DFT results

| crystal | space group | case | theory | remark | result | measured |
|---|---|---|---|---|---|---|
| Rb2NaScBr6 | I4/m | Te_Br (2-fold site), substitution level 1/30 | r²SCAN | - | unit-cell parameter a 7.653 angstrom; c 11.33 angstrom; average distance from the dopant site to its 2 nearest neighbors 2.940 angstrom; lattice volume change on a per-atom basis 0.967 % | - |
| AgAl4 | I4/mmm | - | r²SCAN | doubtful | mean density of states in a window of roughly ±0.4 eV centred on EF 0.318 states/eV per atom | - |
| Pd2TeSe6 | P-31m | - | SevenNet-l3i5 (machine-learned potential) | - | cell volume per atom 22.2 Å3/atom | - |
| Mg3PtAl3Ge2 | P-62m | Pb substituting for Ge, 1 in 6 | LAK | - | mean density of states in a window of roughly ±0.4 eV centred on EF 0.196 states/eV per atom | - |
| Ti3WNi2 | P4/mmm | - | GGA-PBEsol | - | mean density of states in a window of roughly ±0.2 eV centred on EF 1.156 states/eV per atom; Voigt–Reuss–Hill shear modulus 56.71 GPa; E_VRH 153.8 GPa; C11 251.1 GPa; C12 164.3 GPa; C13 134.0 GPa | - |
| Au6Ag5Ge | Immm | - | SG4 | doubtful: it includes the strain energy of another functional's geometry | ΔEf -0.03 eV per atom | - |
| Cd4Al15GeAs16S4 | R3m | - | r²SCAN | - | unit-cell parameter a 8.075 angstrom; c 49.69 angstrom | - |
| PtAgBi2(10-10) surface | P-3m1 | 7.7 Å thick | r²SCAN | - | ⟨dNN⟩ 2.789 angstrom; geometric slab thickness excluding atomic radii 6.154 angstrom; smallest interatomic separation 2.754 angstrom | - |
| Mg4La4Bi3SbO2 | Amm2 | - | MACE-MPA-0 (machine-learned potential) | - | K0 55 GPa | - |
| Y2NiGe | - | (010)-oriented slab, slab thickness of about 8 Å, surface indexed in the ordered cell | optB88-vdW | - | work function Φ 3.02 eV | - |
| Ga4Al2As3P3 | C2 | - | GFN1-xTB (tight binding) | - | K0 59 GPa | - |
| Cd3Hg2ZnTe6 | P1 | - | r2SCAN+rVV10 | - | calculated widest band gap in the vicinity of the Fermi level 0.615 eV; calculated E_LUMO − E_HOMO 0.615 eV | - |
| PtNi2CuAl4 | P4mm | (110) surface, 10.3 Å film | SG4 | doubtful: it includes the strain energy of another functional's geometry | surface energy per unit area 1.56 J m⁻² | - |
| Cd2OSe | Cmc21 | (100) surface, 3.7 Å film | DFT-LDA | - | calculated Eg (direct) 1.833 eV | - |
| Y3Si4 | Cmcm | - | HSE12 | - | mean density of states in a window of roughly ±0.4 eV centred on EF 0.250 states/eV per atom | - |
| TaNbC2 | P-6m2 | B_C (next to 3 Nb and 2 Ta), substitution level 1/16 | r²SCAN | doubtful | substitutional energy 0.56 eV | - |
| LuTi2Ir2 | Fmmm | - | r²SCAN | - | mean density of states in a window of roughly ±0.4 eV centred on EF 0.808 states/eV per atom; Voigt–Reuss–Hill shear modulus 35.30 GPa; E_VRH 98.65 GPa; νH 0.397; polycrystalline longitudinal elastic wave velocity vl 4.237 km s⁻¹; aggregate shear-wave velocity VS 1.749 km s⁻¹ | - |
| Cd2OS | I-42d | - | PBE0 | - | calculated widest band gap in the vicinity of the Fermi level 1.942 eV; calculated E_LUMO − E_HOMO 1.942 eV | - |
| Co2Si | Pnma | Al substituting for Co (site 2 of 2), 1 in 16 | HSE | doubtful: the cells may differ in a second way, such as a distortion that only some of them made, so their differences needn't come from the stated change | mean density of states in a window of roughly ±0.4 eV centred on EF 0.175 states/eV per atom; spin polarisation in the vicinity of the Fermi level 36.83 %; net spin magnetisation per cell 16.08 Bohr magnetons; largest on-site spin moment 1.970 Bohr magnetons | - |
| GdCuGe | P63/mmc | (11-20) surface, 8.4 Å film | r²SCAN | - | surface energy per unit area 1.56 J m⁻² | - |
| α-PbO2 | - | Y_Pb, substitution level 1/8 | PBE0 | - | calculated widest band gap in the vicinity of the Fermi level 0.517 eV; calculated E_LUMO − E_HOMO 0.517 eV; net spin magnetisation per cell 1 Bohr magnetons; largest on-site spin moment 0.374 Bohr magnetons | undoped PbO2 (β, P42/mnm): optical gap = 1.7 eV |
| ScNi2Ga(110) surface | Fm-3m | 8.4 Å thick | BEEF-vdW | - | mean density of states in a window of roughly ±0.2 eV centred on EF 0.691 states/eV per atom | - |
| PtAg7 | Fm-3m | neutral V_Ag (next to 10 Ag and 2 Pt), supercell of 32 atoms | GGA-PBEsol | - | mean density of states in a window of roughly ±0.4 eV centred on EF 0.252 states/eV per atom | - |
| LaCo2Ga5(100) surface | Immm | 6.0 Å thick | BEEF-vdW | doubtful: it includes the strain energy of another functional's geometry | surface energy per unit area 1.19 J m⁻² | - |
| Sc6Au5Ag(010) surface | Cmmm | 21.5 Å thick | r²SCAN | - | ⟨dNN⟩ 2.842 angstrom; geometric slab thickness excluding atomic radii 19.43 angstrom; smallest interatomic separation 2.764 angstrom | - |
| Y8C3N | R-3m | neutral V_Y (next to 2 C and 1 N), supercell of 24 atoms | HSE | - | mean density of states in a window of roughly ±0.4 eV centred on EF 0.518 states/eV per atom | - |
| BaAuAl6 | P4/mmm | Ga_Al (5-fold site), substitution level 1/24 | r²SCAN | - | unit-cell parameter a 4.451 angstrom; c 8.514 angstrom; average distance from the dopant site to its 5 nearest neighbors 2.656 angstrom; lattice volume change on a per-atom basis -0.463 % | - |
| WCo8 | I4/mmm | - | r2SCAN-L | doubtful: it includes the strain energy of another functional's geometry | ΔEf 0.08 eV per atom | - |
| ZrTi4Se10 | P-3m1 | neutral Se_i, supercell of 45 atoms | r2SCAN+D3(BJ) | - | maximum host-atom displacement 0.654 angstrom | - |
| Ca2Hf2Ge2O9Cl | P1 | dopants far apart | MS0 | doubtful: it includes the strain energy of another functional's geometry | pair interaction energy E_int (negative values indicate attraction) -2.365 eV | - |
| NbMo3S4Se4 | - | Fe_Mo (next to 2 S and 4 Se) in a sheet, Fe doping level: 16.7% | HSE | doubtful: the average over energy may be far from the value at the Fermi level itself, and can even change the other way | mean density of states in a window of roughly ±0.4 eV centred on EF 0.088 states/eV per atom | - |
| α-TiCr2 | - | Si_Ti, substitution level 1/8 | v2-sregTM | - | mean density of states in a window of roughly ±0.4 eV centred on EF 0.685 states/eV per atom | - |